Calculated properties

Crystal; Space group; System; Method; Remark; Result
gaseous Al(NEtMe2)⁺; -; singlet, cation of: (ethyldimethylamine)aluminium; ωB97X-D3(BJ); -; ZPE 4.136 eV
bare Si(001) slab with the (2×1) reconstruction; -; band of the twist of SiH2 bonded to C and Si (one mode per cell) at the reacting site after the step Si2H6(g) → Si2H5* + H* (at the two atoms of one dimer (bare Si and bare C)), slab model with a cell area of 2.4 nm²; r²SCAN+rVV10; "not checked against measurements; this method's intensities are noisy on Si and Ge, and weak ones by twofold or more; the product may have lower forms"; out-of-plane IR intensity per cell 0.5 km/mol
a-InGaZnO (In:Ga:Zn = 1:3:6); -; "O atom (bonded to 1 In and 2 Ga; 2.84 Å from the defect) at an O vacancy holding one H (charge +1; as H on metal; the missing O was bonded to 1 Ga and 2 Zn; nearest metals Ga at 1.8 Å, Zn at 1.9 Å, Zn at 2.3 Å, Zn at 2.6 Å and Ga at 3.3 Å)"; r2SCAN meta-GGA; "not checked against measurements; a learned potential made the glass; without the cell's charged background, about 0.2 eV higher per unit of positive charge; with the core hole its sign may differ"; "initial-state O 1s core-level binding energy shift relative to the O average in the defect-free film 0.68 eV; initial-state oxygen 1s core-electron binding energy minus that of the same atom without the defect 0.13 eV"
amorphous SiO2 with 4.1 OH per nm²; -; reaction O-H* + Al(iBu)3 → O-Al(iBu)2* + isobutane (Al(iBu)3 = triisobutylaluminium), 1.45 nm² cell; HSE06-D3(BJ)//r²SCAN+rVV10; "not checked against measurements; one patch of a glass that a learned potential made; the reference surface relaxed to a lower form; the slab has a lower form"; "reaction energy to the adsorbed products, relative to the separated reactants -3.06 eV; net reaction energy with reactants and products at infinite separation -2.70 eV; energy of the separated products relative to the separated reactants, with surface annealing -2.82 eV; desorption energy E_des of the gas-phase product 0.36 eV"
monoclinic HfO2; P21/c; Si on Hf's site next to Ta on Hf's site, charge +1, C1 symmetry, local vibrational mode: the 2nd highest of 2, mainly a stretch of O-Si; r2SCAN meta-GGA; "its lab check passed, but had no case like this; may lie within the host's longitudinal optical band"; "isotopic shift Δν in the harmonic approximation (³⁰Si relative to ²⁸Si at the Si atom of the defect) -6.7 cm⁻¹; ¹⁶O → ¹⁸O isotope shift of the harmonic frequency for an O atom 1.66 Å from the defect Si atom -26.7 cm⁻¹"
C₂H₅* dissociation to CH₃CH* + H* at the (110) surface of molybdenum; -; -; harmonic transition-state theory on RPBE//rev-vdW-DF2; -; "log10(kf/s⁻¹) at 200 °C 8.0; log10(kf/s⁻¹) at 300 °C 9.0; log10(kf/s⁻¹) at 400 °C 9.6; log10 of the reverse reaction rate per site in s⁻¹ at unit coverages and 300 °C 5.3"
RuAl; Pm3̄m; free-standing 2.32 nm thick (110) film, thickness 11 ML, temperature 300 K, current direction [001]; PBEsol on rescaled r²SCAN geometries; "not checked against measurements; functionals differ widely on its moments"; "Sharvin conductance per unit width 35.1 G₀/nm; ballistic conductance per unit cross-sectional area 1.18 ×10¹⁵ S/m²; Sharvin conductance per unit area relative to the bulk value 0.918; σ/σ_bulk (same constant τ) 0.773"
CH₂C(O)CHC(CH₂)O* dissociation to CH₂C(O)CHC(CH)O* + H* at the (101̄1) surface of ruthenium; -; -; RPBE//rev-vdW-DF2; -; reaction barrier measured from the adsorbed reactant 1.03 eV
capture of a free electron by vapor-phase AlCl₂(OSiH₃) with dissociation to AlCl₂⁻ + SiH₃O; -; -; ωB97M-V//ωB97X-D3(BJ); not checked against measurements; thermochemical threshold at 0 K 3.28 eV
SiHF₂ adsorbate on PtSi(011) with Si termination, indexed with axes b < a < c; -; -; RPBE//rev-vdW-DF2; the same calculation in rev-vdW-DF2 missed its lab check; formation energy (gas-phase references: HF, SiH₄, H₂) -2.72 eV
the reaction (MeCp)* → cyclo[C(CH2)CHCHCHCH]* + H* on Pt(111); -; -; optB88-vdW//rev-vdW-DF2; not checked against measurements; ΔrE for separately adsorbed species -0.24 eV
La/P-substituted TiO₂ with the α-PbO₂ crystal structure (1 Ti-site La and 1 Ti-site P per 8 f.u.); -; most stable arrangement identified, P1 cell fully relaxed at 0 GPa; r²SCAN+rVV10; "not checked against measurements; the α-PbO2-type cell is probably only metastable; the α-PbO2-type cell is partly reconstructed; the α-PbO2-type cell's phonons weren't tested"; "mean Ti–X distance (X = bonded atom) 1.886 Å; ECoN(Ti) 4.7; mean La–X distance (X = bonded atom) 2.486 Å; ECoN(La) 6.3; mean P–X distance (X = bonded atom) 1.538 Å; ECoN(P) 4"
gas-phase dissociation SiMe3(SH) → SiMe3 + SH; -; -; r²SCAN-D4//ωB97X-D3(BJ); not checked against measurements; BDE(0 K) 3.87 eV
gaseous GeH2Cl2; -; name: dichlorogermane; ωB97M-V without VV10//ωB97X-D3(BJ); not checked against measurements; orientationally averaged static electronic polarizability 8.78 Å³
I in place of one Si atom in the top plane of the Si-terminated NbSi2(10-12) surface; -; I relaxes off the site; RPBE on rescaled rev-vdW-DF2 geometries; the same calculation in rev-vdW-DF2 missed its lab check on pure metals; "I_Si defect formation energy with chemical potentials fixed by gas-phase HI minus ½ H₂ for I and the elemental solid for Si -0.75 eV; segregation energy E_seg with respect to the same type of site at a depth of 4.1 Å (negative if this site is favoured) -4.46 eV"
nitrogen substituting for oxygen in amorphous indium gallium oxide with In:Ga = 1:2; -; original local environment of the O site: 2 Ga at 1.85 and 2.21 Å, 2 In at 2.12 and 2.19 Å; DD-PBE0; "a learned potential made the glass; not checked against measurements, and a related check on crystals missed; a single hole may be bound too weakly; one site in one model; a lower form of another sort isn't counted"; effective correlation energy U -2.89 eV